First-principles data

[LDA] trigonal Al8Hf3Sc (P3m1), Sn substitutional on Al (site 3 of 4), 1/24 substitution (remark: doubtful: it includes the strain energy of another functional's geometry): substitution energy E_sub = 0.78 eV
[MACE-MPA-0 (machine-learned potential)] phi-In2Ag (I4/mcm), Ta substitutional on In, 1/16 substitution: substitution energy E_sub = 1.98 eV
[SOGGA] YPd4Zn8 (C2/m), Cd substituting for Zn (12-fold site), 1 in 16 (remark: doubtful: it includes the strain energy of another functional's geometry): substitution energy E_sub = 0.48 eV
[r²SCAN] rhombohedral Zr2Be17 (R-3m), Ti substitutional on Zr, 1/4 substitution: substitution energy E_sub = 0.57 eV